When the reaction Si-F + HBr → Si-Br + HF of one molecule with one Si-F bond in 7 at.% F-doped silica glass (SiOF) modeled as Si36F8O68 (at one 1.59 Å bond picked for a low transition state, with the attacked Si bonded to 1 F and 3 O, and the leaving F to 1 Si, with the molecule beside it, before it reacts) is calculated with r²SCAN+rVV10 (remark: the glass is a bond-switching model), the d(Si–F) between the attacked and leaving atoms is 1.58 Å, the interatomic distance from the attacked Si center to the Br of the reacting molecule is 3.86 Å, the separation between the incoming molecule's Br and the transferred H is 1.43 Å and the d(F_leaving–H_transferred) is 3.35 Å.